Calculated properties

compound; symmetry; method; result
Ta2NbMo; F-43m; DFT (r2SCAN); electronic density of states N(EF) with SO coupling 1.05 per eV per atom
MgV2Ir3; P4/mmm; DFT (r2SCAN); "electronic density of states N(EF) with SO coupling 0.58 per eV per atom; binding energy per atom relative to free atoms (SOC included) 5.56 eV per atom"
Sr2In7Sn; P-4m2; DFT (r2SCAN); electronic density of states N(EF) with SO coupling 0.26 per eV per atom
CaOsSi; P4/nmm; DFT (r2SCAN); "electronic density of states N(EF) with SO coupling 0.35 per eV per atom; binding energy per atom relative to free atoms (SOC included) 5.36 eV per atom"